Crystal, Symmetry, System, Theory, Remark, Result, experimental value
ordered Ge₀.₅SiSn₀.₅C, "P3m1, No. 156", "gallium on the silicon site (next to 4 Ge), Ga doping level: 8.33%", DFT-PBEsol, -, density of states within about 0.4 eV of the Fermi energy 0.144 states/eV per atom, -
Bi₂O₂Se(1 0 1) surface, "I4/mmm, No. 139", 3.7 Å thick layer, DFT (r2SCAN), -, IP 5.35 eV, "Bi2O2Se (I4/mmm): ionisation energy 5.1 eV (n-type, valence band level)"
NbIrGe, Pnma, "(001) surface, 7.5 Å film", DFT-PBE, -, density of states within about 0.2 eV of the Fermi energy 0.640 states/eV per atom, -
Al₃P₂As, "C222, No. 21", "neutral arsenic-on-aluminum antisite defect (next to 2 As and 2 P), periodic cell with 24 atoms", DFT-PBEsol, -, total spin moment per cell 0.084 Bohr magnetons; maximum local spin moment 0.008 Bohr magnetons, -
Pd₃CuSn₄(101̄0) surface, "P3̄m1, No. 164", 10.7 Å thick layer, DFT-PBEsol, -, density of states within about 0.2 eV of the Fermi energy 0.410 states/eV per atom, -
beta-NaS, -, "antimony on the sulfur site, +1% (0001) epitaxial strain, dopant fraction 1/16", hybrid DFT (HSE06), -, calculated widest band gap in the vicinity of the Fermi level 1.093 eV; calculated HOMO-LUMO energy gap ΔEHL 0.000 eV; total spin moment per cell 1 Bohr magnetons; maximum local spin moment 0.304 Bohr magnetons, -
YNbO₄(0 0 1) surface, "P2/c, No. 13", 5.3 Å thick layer, DFT-PBEsol, -, IP 7.28 eV, -
Pb₄S₃O, "Pm, No. 6", -, rVV10, -, "density 7.364 g/cm^3; mean NN distance 2.673 angstrom; cell length a 5.993 angstrom; b-axis length 5.884 angstrom; c-axis lattice parameter 6.017 angstrom; ∠(a, c) of the conventional cell 91.01 degrees", -
Co₂NiSi₆(1 1 0) surface, "Immm, No. 71", 9.2 Å thick layer, MACE-MPA-0 (machine-learned potential), -, surface energy σ 1.39 J m-2, -
diamond cubic Si, Fd-3m, "neutral Si vacancy, 32-atom cell", WC, "doubtful: the moment doesn't fit the electron count, so bands are partly filled on this k-mesh", total spin moment per cell 0.644 Bohr magnetons; maximum local spin moment 0.037 Bohr magnetons, -
ReCoB, -, "(100) film, about 8 Å thick, with Pd for the outermost Co", DFT (LDA), -, calculated E_gap 0.00 eV, -
ordered LiTa₀.₅Nb₀.₅O₃, "R3, No. 146", -, PBE0, doubtful: it includes the strain energy of another functional's geometry, mixing energy relative to LiTaO₃ and LiNbO₃ in the R3c structure 2.214 meV atom⁻¹, -
TiTaAl₄, "Amm2, No. 38", "tin on the aluminum site (site 4 of 4), 1/24 substitution", MACE-MPA-0 (machine-learned potential), -, energy of substitution 1.00 eV, -
LiYAgP₂, "P2/m, No. 10", "neutral nitrogen interstitial, 30-atom cell, chemical potentials of the pure elements", MACE-MPA-0 (machine-learned potential), -, formation energy 0.44 eV, -
HfSSe, P-3m1, "Sb substituting for S, 1 in 8", PBE+D3(BJ), doubtful, total spin moment per cell 0.445 Bohr magnetons; maximum local spin moment 0.098 Bohr magnetons, -
GeS₂, "Ibam, No. 72", -, PBE+D3(BJ), -, density 2.998 g/cm^3; mean NN distance 2.242 angstrom; cell length a 5.745 angstrom; b-axis length 8.985 angstrom; c-axis lattice parameter 5.870 angstrom; avg. distance from S to its 2 NNs 2.242 angstrom, "GeS2 (orthorhombic, Fdd2): density 3.01 g/cm³ (298 K)"
CuPt-ordered In₀.₅Al₀.₅P(112̄0) surface, "R3m, No. 160", 6.0 Å thick layer, PW91, -, electron affinity χ 4.79 eV, -
Ag₂In₃(0001) surface, "P3̄m1, No. 164", 5.8 Å thick layer, DFT-PBEsol, doubtful, density of states within about 0.2 eV of the Fermi energy 0.257 states/eV per atom, -
greenockite (CdS), -, "(112̄0) surface plane, 4.2 Å thick layer", PBE0@PBE, -, calculated direct band gap 3.977 eV, "bulk CdS (greenockite, P63mc): band gap 2.4 eV"
ordered Zr₀.₅Ti₀.₅SSe, "Pm, No. 6", "chlorine on the sulfur site (next to 1 Ti and 2 Zr), 1/8 substitution", r2SCAN+D3(BJ), -, density of states within about 0.4 eV of the Fermi energy 0.217 states/eV per atom, -
CdSnS₃, "R3m, No. 160", -, PBE+D3(BJ), -, cell volume per atom 21.6 Å³ per atom, -
NbH, I4/mmm, "(001) surface, 11.8 Å film", WC, -, density of states within about 0.2 eV of the Fermi energy 0.853 states/eV per atom, -
rutile WO₂(0 0 1) surface, -, 6.7 Å thick layer, DFT-PBE, doubtful: it includes the strain energy of another functional's geometry, surface energy σ 1.57 J m-2, -
C15 HfW₂, "Fd3̄m, No. 227", "scandium on the hafnium site, 1/8 substitution", DFT-PBE, doubtful: it includes the strain energy of another functional's geometry, energy of substitution 0.68 eV, -